Calculated properties

Crystal  Symmetry  Theory  Er 5d PDOS per atom integrated over occupied states  Centroid of the occupied Er 5d PDOS (E_F = 0) [eV]  Pd 4d PDOS per atom integrated over occupied states  Centroid of the occupied Pd 4d PDOS (E_F = 0) [eV]  Ga 4s PDOS per atom integrated over occupied states  Centroid of the occupied Ga 4s PDOS (E_F = 0) [eV]
Er4PdGa12  Im-3m, #229  DFT (r2SCAN)  2.4  -2.88  9.2  -4.05  1.0  -6.52